Computed values

DFT-HSE06 gives SnTl2Br6 (space group Fm-3m, no. 225) a calculated smallest direct band-gap energy E_g,dir of 2.06 eV.